Within PBE+U, Sm$_{2}$MnSbO$_{7}$ (#74) (remark: 4f levels left out) is found to have a theoretical k-mesh bandgap (can be wider than the actual bandgap, values under 0.1 eV given as 0) of 0.25 eV. Within DFT (PBE), Tb2Mn12B7 (Pm) (remark: 4f levels left out) is found to have a theoretical k-mesh bandgap (can be wider than the actual bandgap, values under 0.1 eV given as 0) of 0.00 eV. CaCo$_{3}$Ti$_{4}$O$_{12}$ (#204) was studied in r2SCAN meta-GGA, where its theoretical k-mesh bandgap (can be wider than the actual bandgap, values under 0.1 eV given as 0) equals 1.42 eV. CsFeV$_{2}$O$_{7}$ (#13) was studied in PBE+U, where its theoretical k-mesh bandgap (can be wider than the actual bandgap, values under 0.1 eV given as 0) equals 2.22 eV. Cs$_{2}$Rb$_{4}$Fe$_{2}$O$_{5}$ (#12) was studied in PBE+U, where its theoretical k-mesh bandgap (can be wider than the actual bandgap, values under 0.1 eV given as 0) equals 1.85 eV. RbLiFeO2 (C2/m) was studied in PBE+U, where its theoretical k-mesh bandgap (can be wider than the actual bandgap, values under 0.1 eV given as 0) equals 2.14 eV. CsTlMnO2 (C2/m) was studied in r2SCAN meta-GGA, where its theoretical k-mesh bandgap (can be wider than the actual bandgap, values under 0.1 eV given as 0) equals 1.50 eV. Within PBE+U, Gd$_{2}$CoGe$_{2}$ (#12) is found to have a theoretical k-mesh bandgap (can be wider than the actual bandgap, values under 0.1 eV given as 0) of 0.00 eV. Within PBE+U, K$_{2}$Ni$_{6}$O$_{7}$ (#136) is found to have a theoretical k-mesh bandgap (can be wider than the actual bandgap, values under 0.1 eV given as 0) of 2.09 eV. AgCrOF3 (P21) was studied in r2SCAN meta-GGA, where its theoretical k-mesh bandgap (can be wider than the actual bandgap, values under 0.1 eV given as 0) equals 0.13 eV. Within r2SCAN meta-GGA, Ba2FeAs2O8 (C2/m) is found to have a theoretical k-mesh bandgap (can be wider than the actual bandgap, values under 0.1 eV given as 0) of 1.76 eV. Within DFT (PBE), TbCr$_{4}$P$_{2}$ (#58) (remark: 4f levels left out) is found to have a theoretical k-mesh bandgap (can be wider than the actual bandgap, values under 0.1 eV given as 0) of 0.00 eV. Within r2SCAN meta-GGA, Li2MnRhF7 (Ima2) is found to have a theoretical k-mesh bandgap (can be wider than the actual bandgap, values under 0.1 eV given as 0) of 1.64 eV. Within r2SCAN meta-GGA, Li$_{4}$MnFe$_{3}$O$_{8}$ (#2) is found to have a theoretical k-mesh bandgap (can be wider than the actual bandgap, values under 0.1 eV given as 0) of 0.59 eV. Fe$_{3}$TlSn (#62) was studied in DFT (PBE), where its theoretical k-mesh bandgap (can be wider than the actual bandgap, values under 0.1 eV given as 0) equals 0.00 eV. AgCuNi2O4 (P63/mmc) was studied in r2SCAN meta-GGA, where its theoretical k-mesh bandgap (can be wider than the actual bandgap, values under 0.1 eV given as 0) equals 0.00 eV. Within r2SCAN meta-GGA, PdBi$_{2}$MnO$_{6}$ (#15) is found to have a theoretical k-mesh bandgap (can be wider than the actual bandgap, values under 0.1 eV given as 0) of 0.59 eV. TlFeVF6 (Imma) was studied in r2SCAN meta-GGA, where its theoretical k-mesh bandgap (can be wider than the actual bandgap, values under 0.1 eV given as 0) equals 0.13 eV. K$_{5}$BaCrAs$_{4}$ (#9) was studied in DFT (PBE), where its theoretical k-mesh bandgap (can be wider than the actual bandgap, values under 0.1 eV given as 0) equals 0.00 eV. Within PBE+U, Na$_{5}$VF$_{9}$ (#26) is found to have a theoretical k-mesh bandgap (can be wider than the actual bandgap, values under 0.1 eV given as 0) of 1.84 eV. KCr$_{3}$As$_{5}$O$_{19}$ (#8) was studied in PBE+U, where its theoretical k-mesh bandgap (can be wider than the actual bandgap, values under 0.1 eV given as 0) equals 0.00 eV. BaV$_{2}$Nb$_{2}$O$_{9}$ (#36) was studied in PBE+U, where its theoretical k-mesh bandgap (can be wider than the actual bandgap, values under 0.1 eV given as 0) equals 1.14 eV. Dy$_{2}$Ni$_{6}$Tl$_{3}$ (#167) was studied in DFT (PBE) (remark: 4f levels left out), where its theoretical k-mesh bandgap (can be wider than the actual bandgap, values under 0.1 eV given as 0) equals 0.00 eV. Fe2Pb3O8 (C2) was studied in PBE+U, where its theoretical k-mesh bandgap (can be wider than the actual bandgap, values under 0.1 eV given as 0) equals 0.00 eV. Nd$_{5}$Co$_{2}$As (#140) was studied in DFT (PBE) (remark: 4f levels left out), where its theoretical k-mesh bandgap (can be wider than the actual bandgap, values under 0.1 eV given as 0) equals 0.00 eV. Within PBE+U, Fe$_{2}$CoZn$_{7}$O$_{10}$ (#1) is found to have a theoretical k-mesh bandgap (can be wider than the actual bandgap, values under 0.1 eV given as 0) of 0.19 eV. Gd5Ga3B (P63/mcm) was studied in PBE+U, where its theoretical k-mesh bandgap (can be wider than the actual bandgap, values under 0.1 eV given as 0) equals 0.00 eV. Mn$_{4}$Ir$_{7}$Ge$_{6}$ (#229) was studied in DFT (PBE), where its theoretical k-mesh bandgap (can be wider than the actual bandgap, values under 0.1 eV given as 0) equals 0.00 eV. Within r2SCAN meta-GGA, NaFeTi$_{2}$F$_{11}$ (#12) is found to have a theoretical k-mesh bandgap (can be wider than the actual bandgap, values under 0.1 eV given as 0) of 0.22 eV. Within PBE+U, Na2Ti8CrO19 (C2/m) is found to have a theoretical k-mesh bandgap (can be wider than the actual bandgap, values under 0.1 eV given as 0) of 0.00 eV. CsV$_{2}$F$_{7}$ (#15) was studied in r2SCAN meta-GGA, where its theoretical k-mesh bandgap (can be wider than the actual bandgap, values under 0.1 eV given as 0) equals 0.71 eV. Within r2SCAN meta-GGA, In$_{2}$FeNiO$_{6}$ (#15) is found to have a theoretical k-mesh bandgap (can be wider than the actual bandgap, values under 0.1 eV given as 0) of 0.00 eV.